* aluminum (Al) in No. 225, under (111)[1-10] shear, all other stress components relaxed: DFT-r2SCAN (remark: past the first instability in r2SCAN) smallest aluminum–aluminum separation at maximum stress between atoms that were neighbours at zero strain 2.73 Å, length of the longest original Al–Al bond at the stress maximum 3.13 Å